DFT results

Within PW91, a (100)-oriented β-gallium sesquioxide surface (6.0 Å slab) (remark: doubtful: it includes the strain energy of another functional's geometry) is found to have an E_surf of 0.42 J m⁻².

Within GGA-PBEsol, the (110) surface of Co (Fm-3m) (8.6 Å film) is found to have a DOS near EF (about ±0.2 eV) of 1.134 states/eV per atom, a spin polarization near EF of -71.20 % and a maximum spin magnetic moment on a single atom of 1.823 Bohr magnetons.

Within r²SCAN, silicon substituting for arsenic (site 3 of 5) in In2Ga4As5Sb (P3m1) (6.67% Si substitution) is found to have an a-axis lattice constant of 4.136 Å, a lattice parameter c of 20.64 Å, a mean distance between the dopant and its 4 nearest neighbours of 2.414 Å and a ΔV_atom/V_atom of -0.784 %.

Within r2SCAN+rVV10, fluorine substituting for oxygen (3-fold site) in gamma-HMnO2 (substitution level 1/16) (remark: doubtful: it includes the strain energy of another functional's geometry) is found to have an energy of substitution of -0.26 eV.